Simulation summary

When the reaction ZrI4* → ZrI3* + I* on Si-terminated ZrSi2(021) (axes c < a < b) is calculated with rev-vdW-DF2 (remark: this method puts whole depositions too far uphill), the energy of reaction with all species adsorbed separately is -0.94 eV.
We ran r²SCAN+rVV10 on the reaction N-H* + CoCp(CO)2 → N-Co(CO)2* + CpH (CoCp(CO)2 = dicarbonyl(cyclopentadienyl)cobalt) on amorphous Si$_3$N$_4$ with 4.3×10¹⁴ cm⁻² NH$_2$ and 4.3×10¹⁴ cm⁻² NH (A = 1.16 nm² per cell) (remark: its edge-sharing tetrahedra may be unusually reactive; one patch of a glass that a learned potential made; the slab has a lower form) and found that its Co–N bond length of the newly formed bond in the product is 1.87 angstrom.
When the etch step *RuO3 + *Cl → RuO3Cl(g) (the Ru is an adatom, and takes Cl from the terrace) on Cl-covered Ru(0001) (4.0 Cl atoms per nm² on the terrace) (surface area of 1.01 nm² per cell) is calculated with r²SCAN+rVV10 (remark: not checked against measurements; a higher saddle may lie on the way; a lower path may exist; the open-shell product is less sure), the largest cumulative energy rise from any state to a later one on the reaction and desorption pathway is 6.61 eV.
When the reaction O-H* + MoO2Cl2 → O-MoO2Cl* + HCl at a full inhibitor layer of (dimethylamino)trimethylsilane (bound by SiMe3(NMe2) + H* → SiC3H9* + C2H7N; 2.5 per nm²) on a-HfO$_2$ with an OH site density of 6.7 sites/nm² (cell footprint 1.19 nm², gas pressure set to 10 Pa) is calculated with transition-state theory on optB88-vdW//r²SCAN+rVV10 (remark: not checked against measurements; an unconfirmed saddle; one patch of a glass that a learned potential made; with estimated vibrations), the Arrhenius activation energy referenced to the adsorbed state at 400 °C is 0.81 eV, the log10 k$_{fwd}$ (k$_{fwd}$ in s⁻¹, adsorbed reactant) at 400 °C is 7.2 and the lg of the reactive collision probability at the surface at 400 °C is -2.8.
When PH* → H* + P* on Si-terminated NiSi$_2$(111) is calculated with harmonic transition-state theory on RPBE//rev-vdW-DF2, the lg(k$_{fwd}$/s⁻¹) at 200 °C is 12.1, the lg(k$_{fwd}$/s⁻¹) at 300 °C is 12.2, the lg(k$_{fwd}$/s⁻¹) at 400 °C is 12.4 and the base-10 logarithm of the per-site reverse rate constant in s⁻¹ at 300 °C and unit coverages is 7.3.
When gaseous ZrCl(OtBu) (name: (tert-butoxo)chlorozirconium) is calculated with ωB97M-V//ωB97X-D3(BJ) (remark: not checked against measurements; a ground state's spin is unsure), the electron affinity E(optimized neutral) − E(optimized anion) is 1.15 eV.
When silicon–nitrogen bond rupture in a cluster model of polysilazane or hydrogen-rich nitride, SiH$_2$(NH$_2$)-NHSiH$_3$, on reaction with the HF$_2$⁻ anion in aqueous media (3 additional explicit H₂O, etchant at 1 mol L⁻¹, associative reaction path) is calculated with r²SCAN-D4/SMD//B3LYP-D4 (remark: this method missed its lab check; no saddle was found, so a constrained structure stands in for it), the TS4 Gibbs energy ΔG referenced to the separate reactants at 25 °C (Si–N bond rupture) is -8.7 kJ mol⁻¹.
When an O atom (neighbours Ga at 1.92 Å (which has 4 O), In at 2.14 Å (4 O), In at 2.17 Å (6 O); 1.97 Å from the defect) at an O vacancy holding one H (charge 0; as H on metal; the missing O was bonded to 1 In and 2 Ga; nearest metals In at 1.7 Å, Ga at 1.8 Å, In at 2.7 Å, Ga at 2.8 Å and Ga at 3.3 Å) in amorphous multicomponent oxide with In, Ga and Zn cations in a mole ratio of 1:2:1 is calculated with LAK on r²SCAN geometries (remark: a learned potential made the glass; it may ionize in a larger cell; this form is never the stable one in HSE06), the s-channel spin population in the atom's projector augmented-wave sphere is 0.008 electrons and the p-electron spin moment of the atom within its PAW sphere is 0.082 electrons.
We ran PBEsol on rescaled r²SCAN geometries on a free-standing 1.23 nm thick (100) film of Ag [Fm-3m] (6 atomic layers) (remark: not checked against measurements) and found that its per-atom excess energy E$_{exc}$ vs. bulk (0 K) is 0.188 eV per atom and its effective surface energy γ$_{eff}$ at 0 K (excess energy per nominal area) is 1.10 J/m^2.
We ran HSE06 on r²SCAN geometries on an O atom (bonded to 2 In, 1 Ga and 1 Zn; 3.70 Å from the defect) at an O vacancy (charge +2; the missing O was bonded to 2 In and 2 Ga; nearest metals Ga at 2.3 Å, In at 2.3 Å, Ga at 2.6 Å, In at 2.6 Å and In at 3.4 Å) in amorphous In-Ga-Zn oxide (In:Ga:Zn = 4:2:3) (remark: such values missed their lab check; a learned potential made the glass; the sign means little, as η is near 1) and found that its ¹⁷O quadrupolar coupling constant C_Q is 2.64 MHz.
We ran B2GP-PLYP-D3(BJ)//ωB97X-D3(BJ) on BH$_2$⁻ formation by dissociative electron capture in gaseous BH$_2$(vinyl) with loss of a C$_2$H$_3$ radical (remark: not checked against measurements; a ground state's spin is unsure) and found that its 0 K thermochemical threshold energy is 4.82 eV.
We ran r²SCAN+rVV10 on the reaction Mo(CO)6 → Mo(CO)5* + CO* at a full inhibitor layer of butanethiol (bound by BuSH → C4H9S* + ½ H2; 5.9 per nm²), less one molecule per cell, on clean molybdenum (110) surface (A = 1.54 nm² per cell) (remark: not checked against measurements; a higher saddle may lie on the way; from a constrained structure, not a true saddle; the inhibitors move aside, over an unknown barrier) and found that its transition-state energy relative to the separated reactants is -1.60 eV and its transition-state energy difference between the inhibited and uninhibited surfaces (inhibited − uninhibited, each at its best site) is 3.71 eV.
We ran HSE06 on r²SCAN+rVV10 geometries on cerium-doped ZrO$_2$ in the polar Pca2_1 phase, Ce on 9.38% of cation sites (zero pressure, single Zr$_{29}$Ce$_3$O$_{64}$ SQS realization, uniform (no nucleation or domain walls) switching via Pbcm with through-plane O displacement past the cations) (remark: not checked against measurements) and found that its ferroelectric switching barrier is 162.8 meV per formula unit.
We ran optB88-vdW//rev-vdW-DF2 on SiH$_4$* + Cl* → SiH$_3$* + HCl* on Si-terminated Mo$_3$Si(110) (remark: the same calculation in rev-vdW-DF2 missed its lab check) and found that its activation energy E$_a$ (reference: reactants adsorbed separately) is 1.36 eV.
When a C atom (bonded to 3 H and Al; one of 2 alike) of intact adsorbed AlMe2(OiPr) on OH- and H-passivated Si(100)-2×1 (one of each per dimer, OH lining one side of the row and H the other) (surface concentration Γ = 0.85 nm⁻²) is calculated with r²SCAN+rVV10, the shortest C-H bond distance is 1.09 angstrom, the longest C-H bond distance is 1.10 angstrom, the d(C–Al) is 1.96 angstrom and the vertical position with respect to the top non-H surface atom prior to adsorption is 0.7 angstrom.
We ran ωB97M-V/SMD//B3LYP-D4 with no outer waters on aqueous [Ti(C2O4)(OH)(H2O)3]⁺ (distorted octahedral, singlet, ligand bound by 2 carboxyl O; ligand, in any protonation state: oxalate) and found that its Ti–O(carboxyl) Wiberg bond index is 0.66, its bond order between titanium and coordinated OH⁻ from Wiberg analysis is 1.27, its smallest Ti–O(water) Wiberg bond index (WBI) is 0.35 and its maximum Ti–OH₂ Wiberg bond index is 0.40.
We ran transition-state theory on optB88-vdW//r²SCAN+rVV10 on the reaction MoO2Br2 → MoO2Br* + Br* at a full inhibitor layer of acetylacetone (enol) (bound by Hacac → C5H7O2* + ½ H2; 3.4 per nm²), less one molecule per cell, on clean TiN(100) surface (cell footprint 1.78 nm², gas pressure set to 10 Pa) (remark: not checked against measurements; from a constrained structure, not a true saddle; the top may be a constrained point on the way into the layer; with estimated vibrations) and found that its log k$_b$ (base 10, backward reaction, s⁻¹) at 400 °C is -11.7 and its lg of the reactive collision probability at the surface at 400 °C is 0.0.
When a Ga atom (neighbours O at 1.83, 1.85 and 1.94 Å; H at 1.59 Å; nearest metal Ga at 3.02 Å; 1.59 Å from the defect) at an O vacancy holding one H (charge +1; as H on metal; the missing O was bonded to 2 Ga and 1 Zn; nearest metals Ga at 1.8 Å, Zn at 2.0 Å, Ga at 2.7 Å, Zn at 3.1 Å and Zn at 3.6 Å) in low-density amorphous InGaZnO$_4$ (5.24 g/cm³) is calculated with HSE06 on r²SCAN geometries (remark: such values missed their lab check; a learned potential made the glass), the ⁷¹Ga quadrupolar coupling constant C_Q is 17.2 MHz and the quadrupole asymmetry parameter η is 0.82.
When the aq. reaction forming GaCl(OH)$_2$(H$_2$O) plus Sn(OH)$_4$ from HCl plus Sn(OH)$_3$(OGa(OH)$_2$(H$_2$O)) (in pure water, 1 M undissociated molecules, continuum solvation only) is calculated with ωB97M-V/SMD//B3LYP-D4 (remark: checked against only a few measurements), the reaction free energy at 25 °C is -66.6 kJ mol⁻¹ and the electronic energy of reaction is -49.9 kJ mol⁻¹.
We ran B2GP-PLYP-D3(BJ)//ωB97X-D3(BJ) on the gas-phase dissociation GeH2(NCMe) → GeH(NCMe) + H (NCMe: acetonitrile) (remark: not checked against measurements) and found that its bond cleavage energy at 0 K is 2.86 eV.
When Nb substituting for Al at the (111) coherent twin boundary in Al$_3$Sc [Pm$\bar{3}$m] (mirror-related twin domains) is calculated with RPBE on rescaled r²SCAN geometries (VASP) (remark: not checked against measurements; the reference site may not be converged), the segregation energy at the site closest to the fault plane (negative = bound) is -0.027 eV and the segregation energy at the lowest-energy site near the fault (negative = bound) is -0.049 eV.
We ran PBEsol on r²SCAN+rVV10 geometries on an unsupported (001) nanosheet comprising 5 cationic layers of orthorhombic Pbcn-ZrO$_2$ (indexing cell: 5.0 × 5.6 × 5.2 Å, adsorbates: none) (remark: not checked against measurements; the Pbcn crystal isn't quite a minimum) and found that its γ$_{surf}$ (mean of both faces) is 1.6 J/m^2, its energy difference E − E$_m$ (m: bulk monoclinic P21/c phase) is 709.3 meV per cation and its size of the vacuum-level shift from one face to the other is 1.06 eV.
When a Zn atom (bonded to 4 O at 1.85 to 2.04 Å) in amorphous multicomponent oxide with In, Ga and Zn cations in a mole ratio of 1:3:2 (pristine, quenched model 4) is calculated with r²SCAN with semicore states (remark: such values missed their lab check; a learned potential made the glass; the sign means little, as η is near 1), the ⁶⁷Zn NQCC (C_Q) is 28.8 MHz.
We ran CCSD(T)//ωB97X-D3(BJ) on the gas-phase dissociative electron attachment e⁻ + TaMe4 → TaMe3⁻ + CH3 (remark: not checked against measurements; a structure keeps a stray imaginary mode; a ground state's spin is unsure) and found that its 0 K thermochemical threshold energy is 2.53 eV.
When a B substitutional on Si paired with an interstitial H atom in alpha-quartz SiO$_2$ (charge -1, spin 1/2, about C1 symmetry, nucleus: B with 4 O at 1.46 to 1.47 Å, part of the defect, 2.69 Å from the atom with the most spin) is calculated with HSE (remark: this charge is never the stable one; in a test radical the isotropic part was over 25% off the all-electron value), the ¹¹B Fermi contact term A$_{iso}$ is -0.74 MHz and the ¹¹B anisotropic hyperfine constant b (A∥ = a + 2b) is 1.11 MHz.
When a short-circuited NiSi$_2$(001)/HfO$_2$(001)/NiSi$_2$(001) capacitor with a ferroelectric Pca2_1 film and Ni-terminated electrodes (film thickness 8 cation planes, fluorite-structured NiSi$_2$ strained in-plane to match the film, atomically sharp interfaces, single-domain state, P measured from cubic fluorite) is calculated with PBEsol on r²SCAN+rVV10 geometries (remark: not checked against measurements; the electrode is strained by up to 6.7%), the internal electric field along the film normal (positive along the polarization) is 0.7 MV/cm.
We ran HSE06-D3(BJ)//r²SCAN+rVV10 on (cyclopentadienyl)trimethoxohafnium adsorbed on wurtzite CoO(0001) with 5.7 bridging OH per nm² (a model of native cobalt oxide) (A = 1.40 nm² per cell) (remark: not checked against measurements; includes a rearrangement of the surface) and found that its adsorption energy of the intact molecule, negative when bound is -2.04 eV.
When the aqueous cleavage of the Sn-O bond of Sn(OH)3-OGa(OH)2(H2O) (a cluster model of an oxide of In, Ga, Zn or Sn, such as IGZO or ITO) by oxalic acid (explicit solvation by 3 further H2O, 1 mol dm⁻³ etchant, mechanism in which the metal first coordinates the new ligand) is calculated with PBE0-D3(BJ)/SMD//B3LYP-D4 (remark: this method missed its lab check; the metal has fewer neighbors than in many solids, so may react far more easily than its film; the metal may hold too few waters; ωB97M-V's barriers on metals are below measured ones; forms with a further bridge, which can be much lower, were left out), the Gibbs free energy barrier at 25 °C (largest rise from the reactants or any preceding minimum) is 47.1 kJ mol⁻¹ and the log10 of the Eyring rate constant per bond (s⁻¹) at 25 °C and 1 M etchant is 4.5.
When the H + Lu system (two neutral atoms in free space) (lowest potential curve found, separated-atom asymptote set to zero) is calculated with scalar-relativistic r²SCAN (remark: not checked against measurements), the interaction energy at a separation of 1.3 Å is 0.160 eV, the interaction energy at a separation of 1.4 Å is -1.131 eV and the interaction energy at a separation of 1.5 Å is -1.994 eV.
When cyclo[CCCHCHCH] adsorbed on Al/Ni-terminated NiAl(110) is calculated with RPBE//rev-vdW-DF2 (remark: the same calculation in rev-vdW-DF2 missed its lab check), the formation energy w.r.t. CH$_4$(g) + H$_2$(g) is 7.80 eV.
We ran ωB97M-V//PBE0-D3(BJ) on the gas-phase reaction Cu4I4 → 4 CuI (remark: not checked against measurements) and found that its enthalpy of dissociation at 298 K is 672.3 kJ mol⁻¹.
We ran rev-vdW-DF2 on pseudomorphic V on Os(0001) (remark: the same calculation in r2SCAN+rVV10 missed its lab check on wetting) and found that its layer 1 addition energy per atom, relative to the equilibrium bulk metal (negative: wets) is -0.04 eV, its energy per atom to add ML 2, referenced to strain-free bulk metal is -0.15 eV, its energy per atom to add ML 3, referenced to strain-free bulk metal is 0.09 eV, its first-monolayer wetting energy per unit area relative to the bulk metal (negative = wetting) is -0.11 J/m^2 and its ΔE$_{bury}$ per atom (first ML beneath one substrate layer) is -0.43 eV.